Calculated properties

Ti3CN2 in P-3m1
functional: PET-OMAD-S (machine-learned potential)
volume: 9 Å³/atom

In3NAsSb in P3m1, neutral In vacancy (next to 1 As and 3 Sb), 24-atom simulation cell, with respect to the elemental phases
functional: PBE
formation energy: 0.8 eV

SiGe in Iba2
functional: revPBE
remark: doubtful
density of states within about 0.2 eV of the Fermi level: 0.134 states/eV per atom

NiGa2Se4(101) in I-42m, 14.8 Å thin film
functional: PBE
density of states within about 0.2 eV of the Fermi level: 0.465 states/eV per atom
spin polarisation near the Fermi level: -69.74 %
largest spin moment on one atom: 1.122 μB

r-boron nitride in R3m
functional: PBEsol
hole mass (harmonic mean over directions): 0.901 m_e

Ca4PSbO in I4mm
functional: LDA
elastic constant C13: 31.92 GPa
elastic constant C33: 95.10 GPa
elastic constant C44: 36.76 GPa

hcp aluminium(11-20), 8.5 Å thin film
functional: PET-OMat-S (machine-learned potential)
surface energy: 0.9 J/m2
lab value: Al (Fm-3m): mean surface energy 1.1 J/m² (300 K, approximate)

Cd3SSeTe in P3m1, Zn substituting for Cd (site 6 of 6), 1 in 18
functional: PBEsol
lattice constant a: 4.312 Å
lattice constant c: 21.31 Å
mean distance from the doped site to its 4 nearest neighbours: 2.480 Å
change in volume per atom: -1.227 %

ordered Zr0.5Ti0.5HfCN in P4/mmm, neutral Ti vacancy, 32-atom simulation cell, with respect to the elemental phases
functional: PBEsol
formation energy: 4.7 eV

AlGaO3 in P-1, Pb substitutional on Al, 1 out of 6
functional: PBE
remark: doubtful: it includes the strain energy of another functional's geometry
substitution energy: 7.3 eV

1T-SnSSe, two-dimensional crystal, 3-layer
functional: PBE+D3(BJ)
hole mass (harmonic mean over directions): 0.420 m_e

GeSb2Se4 in R3m
functional: revPBE
remark: doubtful: the gap is so narrow that the bands may be inverted
mean electron effective mass: 0.17 m_e

LiAgF2 in P3m1
functional: PBE
lattice constant a: 3.146 Å
lattice constant c: 6.264 Å

TiSiC2 in P3m1, Bi substitutional on Si (site 4 of 4), 1 out of 12
functional: PBEsol
remark: doubtful: it includes the strain energy of another functional's geometry
substitution energy: 3.6 eV

NdOI in P4/nmm
functional: HSE06
net magnetic moment: 1.0 μB/atom

ordered Mg0.5Zn0.5(100) in Pmmn, 4.7 Å thin film
functional: PBE
work function: 3.7 eV

ordered Si0.25Ge0.75 in P-4m2
functional: PET-OMat-S (machine-learned potential)
volume: 23 Å³/atom

MgGaN in P4/nmm
functional: SevenNet-l3i5 (machine-learned potential)
bulk modulus: 72 GPa

ordered Hg0.5Zn0.5Se(11-20) in R3m, 8.3 Å thin film
functional: r²SCAN
electron affinity: 4.4 eV

La2Pd4CdPb(10-10) in P-3m1, 8.1 Å thin film
functional: PBEsol
surface energy: 1.3 J/m2

ordered CdTe0.75S0.25 in P-43m
functional: GLLB-SC
calculated band gap: 1.2 eV

MgSiN2 in P3m1, (11-20) surface, 6.2 Å film
functional: r²SCAN
ionization energy: 5.1 eV

ordered Mg0.5Zn0.5O(11-20) in P3m1, 4.9 Å thin film
functional: PBE
electron affinity: 3.5 eV

TaWS2Se2 in P3m1, P substituting for S (next to 3 W), 1 in 8
functional: rev-vdW-DF2
density of states within about 0.4 eV of the Fermi level: 0.483 states/eV per atom